- an extra Al atom in densified amorphous SiO2, charge 0, mean over cells: DFT (r2SCAN) (remark: not checked against measurements; the glass is a bond-switching model) migration energy barrier to a distance of 10 Å, referenced to the lowest site 2.93 eV
- interstitial Al atom in amorphous hydrogenated silicon carbonitride, a-SiCN:H, containing 21 at.% H, charge 0, mean over cells: DD-PBE0 on r2SCAN geometries (remark: not checked against measurements; the glass is a bond-switching model; the guest binds to a flaw of the glass in some cells; charge or spin leaves the guest in some cells; a lower path may be missing) migration energy barrier to a distance of 10 Å, referenced to the lowest site 5.57 eV
- an extra Ru atom in hydrogenated amorphous silicon carbide (SiC:H) with 42% H, charge 0, mean over cells: DFT (r2SCAN) (remark: not checked against measurements; the glass is a bond-switching model) migration energy barrier to a distance of 10 Å, referenced to the lowest site 3.84 eV
- extra Al atom in amorphous SiOₓ with x = 1.5, charge +1, mean over cells: r2SCAN+rVV10 on r2SCAN geometries (remark: not checked against measurements; the glass is a bond-switching model) migration energy barrier to a distance of 10 Å, referenced to the lowest site 2.03 eV
- interstitial Al solute atom in hydrogen-containing amorphous silicon nitride (SiN:H, 20% H), charge +1, mean over cells: DFT (r2SCAN) (remark: not checked against measurements; the glass is a bond-switching model; may be too low, as a lower state was found; a lower path may be missing; the guest binds to a flaw of the glass in some cells) migration energy barrier to a distance of 10 Å, referenced to the lowest site 3.79 eV
- interstitial Cu atom in a-SiO₂ with an OH:Si ratio of 1:6, charge +1, mean over cells: DD-PBE0 on r2SCAN geometries (remark: not checked against measurements; the glass is a bond-switching model) migration energy barrier to a distance of 10 Å, referenced to the lowest site 0.85 eV
- an extra Mg atom in amorphous SiO2 with one OH group to six Si, charge +2, mean over cells: r2SCAN+rVV10 on r2SCAN geometries (remark: not checked against measurements; the glass is a bond-switching model; a lower path may be missing) migration energy barrier to a distance of 10 Å, referenced to the lowest site 1.85 eV
- an extra Rh atom in amorphous HfO2, charge +1, mean over cells: r2SCAN+rVV10 on r2SCAN geometries (remark: not checked against measurements; a learned potential made the glass; an electronic state is unsure; a lower path may be missing) migration energy barrier to a distance of 10 Å, referenced to the lowest site 3.32 eV
- an extra Co atom in amorphous Si2N2O, charge 0, mean over cells: HSE06 on r2SCAN geometries (remark: not checked against measurements; a learned potential made the glass; charge or spin leaves the guest in some cells; an electronic state is unsure; the guest binds to a flaw of the glass in some cells) migration energy barrier to a distance of 10 Å, referenced to the lowest site 2.35 eV
- excess Sn atom in non-crystalline SiO₂, charge +1, mean over cells: HSE06 on r2SCAN geometries (remark: the same calculation in r2SCAN missed its lab check; a learned potential made the glass) migration energy barrier to a distance of 10 Å, referenced to the lowest site 0.81 eV
- excess Al atom in non-crystalline La₂O₃, charge +3, mean over cells: DFT (r2SCAN) (remark: not checked against measurements; a learned potential made the glass; may be too low, as a lower state was found; a lower path may be missing) migration energy barrier to a distance of 10 Å, referenced to the lowest site 5.83 eV
- single Cu impurity in OSG (SiCOH) with a CH3/Si ratio of 1, charge 0, mean over cells: HSE06 on r2SCAN geometries (remark: not checked against measurements; the glass is a bond-switching model; charge or spin leaves the guest in some cells; a lower path may be missing) migration energy barrier to a distance of 10 Å, referenced to the lowest site 1.50 eV
- excess Al atom in non-crystalline HfSiO₄, charge +3, mean over cells: r2SCAN+rVV10 on r2SCAN geometries (remark: not checked against measurements; a learned potential made the glass) migration energy barrier to a distance of 10 Å, referenced to the lowest site 3.09 eV
- added potassium atom in sp²-hybridized amorphous BN, charge +1, mean over cells: DFT (r2SCAN) (remark: not checked against measurements; the glass is a bond-switching model; the guest binds to a flaw of the glass in some cells; may be too low, as a lower state was found; a saddle is unconfirmed; a lower path may be missing) migration energy barrier to a distance of 10 Å, referenced to the lowest site 3.47 eV
- excess Cu atom in non-crystalline Ta₃N₅, charge +1, mean over cells: HSE06 on r2SCAN geometries (remark: not checked against measurements; a learned potential made the glass; a lower path may be missing) migration energy barrier to a distance of 10 Å, referenced to the lowest site 1.90 eV
- excess Cu atom in non-crystalline Nb₂O₅, charge +1, mean over cells: DFT (r2SCAN) (remark: not checked against measurements; a learned potential made the glass) migration energy barrier to a distance of 10 Å, referenced to the lowest site 0.78 eV
- added Ni atom in organosilicate glass (SiCOH), methyl-to-silicon ratio 2:3, charge +1, mean over cells: DFT (r2SCAN) (remark: not checked against measurements; the glass is a bond-switching model) migration energy barrier to a distance of 10 Å, referenced to the lowest site 1.03 eV
- single Ir impurity atom in fluorosilicate glass (FSG) (SiOF) with 7% F, charge 0, mean over cells: DFT (r2SCAN) (remark: not checked against measurements; the glass is a bond-switching model) migration energy barrier to a distance of 10 Å, referenced to the lowest site 2.11 eV
- an extra Sb atom in hydrogenated amorphous silicon nitride (SiN:H) with 20% H, charge 0, mean over cells: r2SCAN+rVV10 on r2SCAN geometries (remark: not checked against measurements; the glass is a bond-switching model; a lower path may be missing) migration energy barrier to a distance of 10 Å, referenced to the lowest site 3.94 eV
- an extra Ca atom in hydrogenated amorphous silicon carbide (SiC:H) with 42% H, charge 0, mean over cells: DD-PBE0 on r2SCAN geometries (remark: not checked against measurements; the glass is a bond-switching model; a lower path may be missing) migration energy barrier to a distance of 10 Å, referenced to the lowest site 2.78 eV
- added aluminum atom in amorphous SiO₂ of normal density made by bond switching, charge +1, mean over cells: HSE06 on r2SCAN geometries (remark: not checked against measurements; the glass is a bond-switching model; a lower path may be missing) migration energy barrier to a distance of 10 Å, referenced to the lowest site 2.04 eV
- an extra Zn atom in amorphous silicon oxycarbide with 9% C and no H, charge 0, mean over cells: HSE06 on r2SCAN geometries (remark: not checked against measurements; the glass is a bond-switching model; a lower path may be missing) migration energy barrier to a distance of 10 Å, referenced to the lowest site 1.70 eV
- excess Ru atom in non-crystalline Hf₂Si₂O₅N₂, charge +1, mean over cells: DD-PBE0 on r2SCAN geometries (remark: not checked against measurements; a learned potential made the glass; an electronic state is unsure; a lower path may be missing) migration energy barrier to a distance of 10 Å, referenced to the lowest site 2.65 eV
- an extra K atom in hydrogenated amorphous silicon nitride (SiN:H) with 20% H, charge +1, mean over cells: HSE06 on r2SCAN geometries (remark: not checked against measurements; the glass is a bond-switching model; the guest binds to a flaw of the glass in some cells) migration energy barrier to a distance of 10 Å, referenced to the lowest site 1.93 eV
- excess Al atom in non-crystalline Y₂Si₂O₇, charge +3, mean over cells: DD-PBE0 on r2SCAN geometries (remark: not checked against measurements; a learned potential made the glass; a lower path may be missing) migration energy barrier to a distance of 10 Å, referenced to the lowest site 4.55 eV
- an extra Li atom in organosilicate glass (SiCOH) with two methyl groups to three Si, charge +1, mean over cells: PBEsol on r2SCAN geometries (remark: not checked against measurements; the glass is a bond-switching model) migration energy barrier to a distance of 10 Å, referenced to the lowest site 0.82 eV
- single La impurity atom in fluorosilicate glass (FSG) (SiOF) with 7% F, charge +1, mean over cells: DD-PBE0 on r2SCAN geometries (remark: not checked against measurements; the glass is a bond-switching model; a lower path may be missing) migration energy barrier to a distance of 10 Å, referenced to the lowest site 2.46 eV
- excess Na atom in non-crystalline Si₃N₄, charge +1, mean over cells: r2SCAN+rVV10 on r2SCAN geometries (remark: not checked against measurements; a learned potential made the glass; the guest binds to a flaw of the glass in some cells; a lower path may be missing) migration energy barrier to a distance of 10 Å, referenced to the lowest site 3.38 eV
- an extra Rh atom in hydrogenated amorphous silicon carbonitride (SiCN:H) with 39% H, charge +1, mean over cells: PBEsol on r2SCAN geometries (remark: not checked against measurements; the glass is a bond-switching model; a lower path may be missing) migration energy barrier to a distance of 10 Å, referenced to the lowest site 2.68 eV
- an extra Ir atom in organosilicate glass (SiCOH) with two methyl groups to three Si, charge 0, mean over cells: DD-PBE0 on r2SCAN geometries (remark: not checked against measurements; the glass is a bond-switching model; a saddle is unconfirmed; a lower path may be missing) migration energy barrier to a distance of 10 Å, referenced to the lowest site 2.09 eV
- excess Na atom in non-crystalline Zr₂Al₂O₇, charge +1, mean over cells: PBEsol on r2SCAN geometries (remark: not checked against measurements; a learned potential made the glass) migration energy barrier to a distance of 10 Å, referenced to the lowest site 2.18 eV
- excess Cu atom in non-crystalline AlN, charge +1, mean over cells: r2SCAN+rVV10 on r2SCAN geometries (remark: not checked against measurements; a learned potential made the glass; a lower path may be missing) migration energy barrier to a distance of 10 Å, referenced to the lowest site 2.61 eV